At the SevenNet-l3i5 (machine-learned potential) level, Cr1 Hf2 N4 Ti1 (space group No. 25) ((100)-plane biaxial strain: -0.8%) shows a volume of 11 Å³/atom.
Experimentally, InN (P63mc) has a band gap of 0.7 eV (approximate). According to r2SCAN+D3(BJ), rock-salt InN (space group Fm-3m) has a calculated smallest direct gap of 1.302 eV.